At the r2SCAN level, SrPdCuZn2 (Imm2) shows a field gradient Vzz (Sr) of 2.75 ×10²¹ V/m², a field gradient's asymmetry (Sr) of 0.19, a quadrupole coupling size (Sr) of 20.3 MHz, a highest NQR line (Sr) of 3.38 MHz, a field gradient Vzz (Pd) of -4.90 ×10²¹ V/m² and a field gradient's asymmetry (Pd) of 0.64. At the r²SCAN+rVV10 shifted to the HSE06 gap level, C6H6LaNO8S (P-1) shows an onset of direct absorption at 1 per μm of 4.11 eV, a calculated onset above band gap of 0.00 eV, an onset of direct absorption at 10 per μm of 4.11 eV, a direct absorption at 589 nm of 0.00 per μm and an efficiency of an ideal solar cell 0.5 μm thick by direct absorption of 0.0 %.